Simulation summary

## Sc₂MnFe₃ [No. 166], (202̄5) surface plane
DFT (r2SCAN) results
surface energy: 1.94 J/m2

## HfZr3 [P63/mmc], (11-21) surface
DFT (r2SCAN) results
surface energy: 1.96 J/m2

## GdFeNi₄ [No. 187], (112̄1) surface plane
DFT (r2SCAN) results
surface energy: 1.93 J/m2

## Y₃Au₄Al₇ [No. 12], (112) surface plane
DFT (r2SCAN) results
surface energy: 1.22 J/m2

## Pd₅InAl₂ [No. 65], (111) surface plane
DFT (r2SCAN) results
remark: perhaps lowered by a distortion
surface energy: 1.38 J/m2

## ordered In₀.₉₃₇₅Al₀.₀₆₂₅Sb [No. 8], (001) surface plane
DFT (r2SCAN) results
surface energy: 0.38 J/m2

## rhombohedral LaFeO₃, (112̄0) surface plane
r2SCAN+U results
surface energy: 1.17 J/m2

## LaGaTe₂ [No. 26], (010) surface plane
DFT (r2SCAN) results
surface energy: 0.34 J/m2